{"compound": "MgAu2F8", "space_group": "C2/m", "system": "sheet, 1 layer", "method": "r2SCAN+rVV10", "valence band maximum below the vacuum level [eV]": 8.4}
{"compound": "(1 0 0) Ag2GeS3 surface", "space_group": "Imm2", "system": "t_film = 7.6 Å", "method": "BEEF-vdW", "valence band maximum below the vacuum level [eV]": 6.0}
{"compound": "WSSe", "space_group": "Pmma", "system": "2D slab, N = 2 layers", "method": "rev-vdW-DF2", "valence band maximum below the vacuum level [eV]": 5.2}
{"compound": "(11-20) barium zinc oxysulfide surface", "space_group": "P3m1", "system": "t_film = 4.0 Å", "method": "HSE12", "valence band maximum below the vacuum level [eV]": 5.2}
{"compound": "(0 0 1) ordered In0.5Al0.5Se surface", "space_group": "C2/c", "system": "t_film = 22.1 Å", "method": "LAK", "valence band maximum below the vacuum level [eV]": 4.9}
{"compound": "(1 0 0) VZn2AcN4 surface", "space_group": "I-42m", "system": "t_film = 13.4 Å", "method": "r2SCAN", "valence band maximum below the vacuum level [eV]": 5.2}
{"compound": "Sn4ZrS10", "system": "2D slab", "method": "PBEsol", "valence band maximum below the vacuum level [eV]": 6.6}
{"compound": "(1 0 0) SnGe5 surface", "space_group": "Cmc21", "system": "12.3 Å thick hydrogen-passivated film", "method": "HISS", "valence band maximum below the vacuum level [eV]": 4.8}
{"compound": "(0 1 0) BiLaO2Se surface", "space_group": "P21/m", "system": "t_film = 8.1 Å", "method": "HSE06", "valence band maximum below the vacuum level [eV]": 4.8}
{"compound": "CaSb2O4", "space_group": "C2/m", "system": "2D slab, 1 layer thick", "method": "r2SCAN+rVV10", "valence band maximum below the vacuum level [eV]": 5.3}
{"compound": "(1 0 0) MnInF3 surface", "space_group": "C2/m", "system": "t_film = 21.6 Å", "method": "HSE06", "remark": "not the ground state", "valence band maximum below the vacuum level [eV]": 5.9}
{"compound": "(11-20) BiSr2I surface", "space_group": "R-3m", "system": "t_film = 7.3 Å", "method": "HSE06", "valence band maximum below the vacuum level [eV]": 3.7}
{"compound": "(11-20) ordered In0.5Al0.5Sb0.5As0.5 surface", "space_group": "P3m1", "system": "t_film = 13.0 Å", "method": "PBEsol", "valence band maximum below the vacuum level [eV]": 4.9}
{"compound": "CaAg2S2", "space_group": "P-3m1", "system": "(10-11) surface, 9.5 Å film", "method": "PBEsol", "valence band maximum below the vacuum level [eV]": 4.7}
{"compound": "(11-20) TaTlF6 surface", "space_group": "R-3m", "system": "t_film = 7.8 Å", "method": "HSE06", "valence band maximum below the vacuum level [eV]": 9.5}
{"compound": "Mg2C3", "space_group": "Pnnm", "system": "(001) surface, 5.6 Å film", "method": "HISS", "valence band maximum below the vacuum level [eV]": 4.0}
{"compound": "(1 0 0) ordered Mg0.5Zn0.5Se surface", "space_group": "Pmn21", "system": "t_film = 8.2 Å", "method": "PBEsol", "valence band maximum below the vacuum level [eV]": 6.0}
{"compound": "InSe3", "space_group": "P1", "system": "2D slab, 1 layer thick", "method": "HSE06+D3", "remark": "doubtful", "valence band maximum below the vacuum level [eV]": 5.7}
{"compound": "(1 0 0) AuCuRb2Cl6 surface", "space_group": "I4/mmm", "system": "t_film = 14.0 Å", "method": "N12-SX", "valence band maximum below the vacuum level [eV]": 6.3}
{"compound": "(11-20) IrNaS2 surface", "space_group": "P-3m1", "system": "t_film = 7.3 Å", "method": "HSE06", "valence band maximum below the vacuum level [eV]": 5.0}
{"compound": "(0 1 0) double perovskite PtCoLa2O6 surface", "system": "t_film = 5.8 Å", "method": "HISS", "valence band maximum below the vacuum level [eV]": 6.2}
{"compound": "GaS2", "space_group": "P-1", "system": "sheet, 2 layers", "method": "r2SCAN+D3(BJ)", "valence band maximum below the vacuum level [eV]": 5.3}
{"compound": "RbBeI3", "space_group": "C2/m", "system": "(001) surface, 6.0 Å film", "method": "HSE06", "valence band maximum below the vacuum level [eV]": 6.5}
{"compound": "CdSe", "system": "(10-10) film, about 11 Å thick, with Te for the outermost Se", "method": "HSE06@PBE", "valence band maximum below the vacuum level [eV]": 5.5}
{"compound": "lanthanum tribromide", "system": "(0001)-oriented film, thickness ~11 Å, Cl replacing the outermost Br atoms", "method": "HSEsol", "valence band maximum below the vacuum level [eV]": 7.0}
{"compound": "(0 0 1) AuNa2RbO2 surface", "space_group": "Pnnm", "system": "t_film = 10.1 Å", "method": "PBEsol", "valence band maximum below the vacuum level [eV]": 3.1}
{"compound": "(1 0 0) Ba3GeO surface", "space_group": "Pnma", "system": "t_film = 15.1 Å", "method": "SOGGA", "valence band maximum below the vacuum level [eV]": 1.7}
{"compound": "LiYF4", "space_group": "I41/a", "system": "(001) surface, 8.0 Å film", "method": "MGGAC", "valence band maximum below the vacuum level [eV]": 9.5}
{"compound": "ordered Zr0.5Ti0.5S2", "space_group": "P2/m", "system": "2D slab, 1 layer thick", "method": "BEEF-vdW", "valence band maximum below the vacuum level [eV]": 6.5}
{"compound": "SrSiAs2", "system": "(110) film, about 10 Å thick (on the ordered crystal's own axes)", "method": "LDA", "valence band maximum below the vacuum level [eV]": 4.5}
{"compound": "NpSeO5", "system": "Sc at the Np position (Sc_Np) in a sheet, 1 out of 4", "method": "SOGGA", "valence band maximum below the vacuum level [eV]": 7.6}
{"compound": "(11-20) Al4InN2P3 surface", "space_group": "R3m", "system": "t_film = 5.5 Å", "method": "SG4", "valence band maximum below the vacuum level [eV]": 5.1}